Calculated properties

rev-vdW-DF2 gives Hf(HN(CH3)2)(N(CH3)2)2(NH2) adsorbed on Hf/N-terminated HfN(100) (remark: the program warned about an electronic state) a shortest bond from adsorbate Hf to surface N of 2.15 Å, a shortest bond from adsorbate Hf to surface Hf of 3.12 Å, a shortest bond from adsorbate N to surface Hf of 2.28 Å, a longest Hf-N bond length within the adsorbate of 2.42 Å and a longest C-N bond length within the adsorbate of 1.48 Å.